DFT results

[r2SCAN] La4Nd2O9 (C2/m): incompressibility = 125 GPa
[r²SCAN+rVV10] Na3HI2 (Immm), spin polarization neglected: cell volume per atom = 27.2 Å³ per atom
[r2SCAN] Ag2CuPO4 (P1): electronic dielectric permittivity εel (r2SCAN meta-GGA) = 4.82
[r2SCAN] Rb2Ca8Si3As2 (R-3m): shear modulus of elasticity = 19 GPa, E = 46 GPa
[PBEsol] La2BC (C2/m), (100) face: workfunction = 2.78 eV
[r2SCAN] Sc2S3 (Fddd): cell volume per atom = 21.4 Å³ per atom
[r²SCAN+rVV10] Be7Al2P2S4Cl6 (C222): heat of formation = -1.25 eV/atom
[r2SCAN] CsHfVO5 (Pna2_1): shear modulus of elasticity = 41 GPa, E = 102 GPa